DFT results

formula	space group	theory	bulk modulus [GPa]
Ni6O7	P-1, triclinic	r²SCAN+U	177
Li2Pb2S3	R-3m, rhombohedral	r²SCAN+rVV10	53
MgRhSi	Pnma, orthorhombic	r²SCAN+rVV10	141
Sc3Mn2Ga6	Pnma, orthorhombic	DFT (r2SCAN)	87
TlLuS2	R-3m	DFT (r2SCAN)	52
ZrIrAs	Pnma, orthorhombic	DFT (r2SCAN)	207
Sc3Mo2Si3	P6_3/mcm, hexagonal	DFT (r2SCAN)	147
L12 TaRh3	-	DFT (PBEsol)	294